DFT results

[hybrid DFT (HSE06)] La7RuBr12 [#148]: calculated least direct gap = 0.46 eV
[DFT (r2SCAN)] LuAl(BO3)2 [#148]: mean electron mass = 1.50 m_e
[GW (G₀W₀@r2SCAN)] Ge2Se3S [Cm]: calculated least direct gap = 2.78 eV, quasiparticle weight at valence top = 0.76, quasiparticle weight at conduction bottom = 0.79, calculated band gap with spin-orbit coupling = 2.62 eV, calculated least direct gap with spin-orbit coupling = 2.78 eV
[r2SCAN+rVV10] TlCoZrSe3 [#11]: mean Bader charge (Tl) = 0.62 e, mean Bader charge (Co) = 0.44 e, mean Bader charge (Zr) = 1.94 e, mean Bader charge (Se) = -1.00 e
[DFT (r2SCAN)] MgRhPd14 [Amm2]: field gradient Vzz (Mg) = 0.28 ×10²¹ V/m², field gradient's asymmetry (Mg) = 0.04, quadrupole coupling size (Mg) = 1.33 MHz, highest NQR line (Mg) = 0.399 MHz, field gradient Vzz (Rh) = -4.08 ×10²¹ V/m², field gradient's asymmetry (Rh) = 0.82
[DFT (r2SCAN)] Sc8C2N3 [C2/m]: unscreened plasma energy of free electrons = 2.23 eV, least unscreened plasma energy over polarisations = 1.63 eV, lowest plasmon = 12.80 eV, sunlight absorbed by an opaque piece = 63 %, daylight through a 10 nm film = 40 %, width of hyperbolic range = 0.00 eV
[DFT (r2SCAN)] SrGe2O3S2 [#14]: gap slope with pressure = 57.9 meV/GPa, calculated gap slope with log volume = -2.39 eV, calculated least direct gap slope with log volume = -2.37 eV, hydrostatic bulk modulus = 41.3 GPa
[DFT (r2SCAN)] KS3 [P21/c]: r2SCAN gap without the coupling = 1.87 eV
[r2SCAN+rVV10] RbNaLiBr3 [C2/m]: volume = 30 Å³/atom
[DFT (r2SCAN)] strontium nitride [#206]: mean Bader basin volume (Sr) = 21.2 Å³, mean Bader basin volume (N) = 25.8 Å³
[DFT (r2SCAN)] CaCoGa6 [P4/mmm]: mean Bader basin volume (Ca) = 14.3 Å³, mean Bader basin volume (Co) = 14.4 Å³, mean Bader basin volume (Ga) = 18.6 Å³
[r2SCAN+rVV10] Dy5CoSb2 [#62]: nearest neighbours (Dy–Co) = 2.67 Å, nearest neighbours (Dy–Sb) = 3.08 Å
[r2SCAN+rVV10] CuSbAsTe [#166]: resistivity times mean free path along worst axis = 113 ×10⁻¹⁶ Ω m²
[DFT (r2SCAN)] Ti3CO2 [#70]: elastic constant (C44) = 125 GPa, elastic constant (C55) = 150 GPa, elastic constant (C66) = 121 GPa
[DFT (r2SCAN)] La4AgGeO [#63]: electrons per atom (filled shells, Ge 4s) = 1.4, band centre from the Fermi level (filled shells, Ge 4s) = -7.93 eV, electrons per atom (filled shells, Ge 4p) = 3.1, band centre from the Fermi level (filled shells, Ge 4p) = -1.79 eV, electrons per atom (filled shells, O 2p) = 4.7, band centre from the Fermi level (filled shells, O 2p) = -5.39 eV
[r2SCAN+U] FeAlW2O8 [#2]: electrons per atom (filled shells, O 2p) = 5.0, band centre from the valence band top (filled shells, O 2p) = -4.56 eV